* β-Si3N4(0001) slab terminated by 6.0 NH2 and 6.0 NH per square nanometer of surface, N atom (in Cl3H3N2W; bonded to H, N and W) of the adsorbed product of the step N-WCl4* + N2H4 → N-WCl3(NHNH2)* + HCl (earlier: WCl5 binds at N-H and loses Cl as HCl), surface coverage 0.67 nm⁻²: PBEsol ΔSCF on r2SCAN+rVV10 geometries (remark: not checked against measurements; the product may have lower forms) N 1s binding energy shift relative to N bonded to 2 H and N in gas-phase N2H4 -3.56 eV